According to ωB97X-D3(BJ), the gas-phase silylation Ir(acac)(cod) + SiH₂Cl₂ → Ir(SiHCl₂)(cod) + Hacac (Hacac: acetylacetone (enol), acac: acetylacetonate, cod: 1,5-cyclooctadiene) (remark: an atom bridges the metal and another atom in the product) has an interatomic distance R(Ir-Si) of the newly created bond in the first product of 2.29 Å, a Mayer bond index for the Ir-Si bond formed in the first product of 0.94 and a net atomic charge of Ir in the first product by Hirshfeld partitioning of 0.01 e.